{"formula": "rutile (titanium(IV) oxide)", "case": "(100)-oriented surface, 11.5 Å film", "xc": "GGA-PBEsol", "calculated minimum vertical band gap [eV]": 2.059, "experiment": "bulk TiO2 (rutile, P42/mnm): smallest direct gap 3.2 eV"}
{"formula": "Janus SSeSn", "sg": "P3m1, trigonal", "xc": "PBEsol+D3", "calculated minimum vertical band gap [eV]": 1.094}
{"formula": "wurtzite aluminium arsenide", "case": "(10-10)-oriented surface, 3.5 Å film", "xc": "PBE+D3(BJ)", "calculated minimum vertical band gap [eV]": 2.599, "experiment": "bulk AlAs (F-43m): smallest direct gap 3.0 eV (approximate)"}
{"formula": "rock-salt lithium chloride", "case": "(110)-oriented surface, 7.2 Å film", "xc": "HSE06@PBE", "calculated minimum vertical band gap [eV]": 6.387, "experiment": "bulk LiCl (rock-salt, Fm-3m): band gap 9.5 eV (approximate)"}